{"compound": "diffusion of Sn within the plane of the Σ3 (111)/[1-10] symmetric tilt GB of FCC Rh", "method": "r2SCAN", "remark": "this method missed its lab check", "energy difference between substitutional Sn and the most stable state of Sn there [eV]": 0.00, "E(Sn_Rh + V_Rh pair) − E(most stable Sn state there) [eV]": 1.32}
{"compound": "carbon", "space_group": "Fd-3m", "system": "substitutional Ba (Ba_C), +2 charge state with 2 unpaired e⁻", "method": "r2SCAN", "minimum principal value of the onsite force-constant tensor Φ_ii of the barium atom [eV/Å²]": 30.5, "intermediate principal on-site spring constant k_mid of barium [eV/Å²]": 30.5, "on-site spring constant k_max of barium in the direction of greatest stiffness [eV/Å²]": 31.8}